Simulation summary

* PbSb2Te4 (R-3m), sheet, 2 layers: DFT (LDA) ionization energy 5.04 eV